Crystal	Space group	Method	Result
PbSnS$_2$	Pmc2$_1$	r²SCAN+rVV10	electron effective mass parallel to the layers 0.20 m_e; electron effective mass m$_n$* (density of states) 0.40 m_e; conduction band effective density of states N$_c$ at 300 K 6.3e+18 cm⁻³; spacing of the two lowest CBs 0.69 eV; valence-band hole effective mass 0.54 m_e; hole mass m$_h$ along the layers 0.42 m_e
K$_4$Sr$_2$TiAs$_4$	Cc	r²SCAN+rVV10	avg. Bader charge (K) 0.73 e; avg. Bader charge (Sr) 1.41 e; avg. Bader charge (Ti) 1.46 e; avg. Bader charge (As) -1.81 e
Cs$_2$Tm$_2$HfTe$_6$	C2/m	r²SCAN+rVV10	splitting of the top two valence bands 0.00 eV
AgRhSe$_2$	C2/m	HSE06 hybrid DFT	theoretical band gap 0.74 eV
WFe2Ni	I-4m2	r2SCAN meta-GGA	magnetic moment on the tungsten atom -0.46 μ_B; magnetic moment on the nickel atom -0.20 μ_B
Ba$_2$Pt$_2$Ge	C2/c	r2SCAN meta-GGA	number of electrons in occupied 4p states per Ge atom 3.4; occupied Ge 4p band centre relative to E$_F$ -2.91 eV
CoTeSe$_2$	C2/m	r2SCAN meta-GGA	number of electrons in occupied 4p states per Se atom 4.4; occupied Se 4p band centre relative to E$_F$ -4.03 eV
CuPuCl$_4$	C2/c	r²SCAN+rVV10 shifted to the HSE06 gap	refractive index n (λ → ∞) 1.84; high-frequency dielectric constant 3.40; 589 nm refractive index 1.89; Δn (long-wavelength limit) 0.111; birefringence at a wavelength of 589 nm 0.126; reciprocal dispersive power 20
CuAu$_6$Zn$_5$	Cmmm	r2SCAN meta-GGA	plasma frequency 8.78 eV; rms electron group velocity at E$_F$ 13.5 ×10⁵ m/s; ρ$_{0λ}$ product 8.86 ×10⁻¹⁶ Ω m²; ω$_p$,min 8.57 eV; plasma frequency along the direction where it is highest 8.89 eV; resistivity–mean free path product along the best axis 8.66 ×10⁻¹⁶ Ω m²
Ti$_2$TaFe$_3$	P4/mmm	r2SCAN meta-GGA	magnetization M 0.00 Bohr magnetons per atom
Y2Rh3PtGa4	P-4m2	r2SCAN meta-GGA	shortest Rh–Ga bond length 2.42 angstrom; shortest Pt–Ga bond length 2.49 angstrom; shortest Y–Ga bond length 3.17 angstrom
Ba$_2$Rh$_4$Sn$_3$Sb	P$\bar{4}$m2	r2SCAN meta-GGA	magnetization M 0.02 Bohr magnetons per atom